Simulation summary

tetragonal MnWV4 in #119; HSE06; electronic DOS in a window of about ±0.4 eV centered on the Fermi energy: 0.557 states/eV per atom; DOS spin polarization near E_F: 53.86 %; largest local spin magnetic moment μ_spin: 4.081 Bohr magnetons